Within DFT (PBEsol), monoclinic Ga12Al2CN13 in C2, #5 (remark: doubtful) is found to have a maximum local spin moment of 0.157 μ_B.
the orthorhombic perovskite SrNbO3 (001) surface (11.3 Å thin film) was studied in DFT (r2SCAN), where its surface energy per unit area equals 1.44 J/m².
A neutral oxygen monovacancy in orthorhombic BaLaNO in Pmc2_1, #26 (32-atom simulation cell, with respect to the elemental phases) was studied in DFT (r2SCAN) (remark: doubtful: it relaxed to a cell whose proportions differ from the given one's by over 8%), where its defect formation energy equals 6.07 eV.
the cubic AuIn2 (311) surface in Fm-3m, #225 (7.9 Å thin film) was studied in DFT-LDA, where its calculated energy band gap equals 0.00 eV. Experiment gives bulk AuIn2 (Fm-3m) a band gap of 0 eV (a metal, no gap).